formula, space group, method, remark, enthalpy of mixing ΔH_mix from the C2/m end members HfH2Se2 and HfH2S2 [meV atom⁻¹]
Hf2H4Se3S, Cm, HSEsol, doubtful: it includes the strain energy of another functional's geometry, 0.743
Hf2H4SeS3, Cm, r2SCAN+D3(BJ), doubtful: the cell and its end members may not have kept one structure, 0.433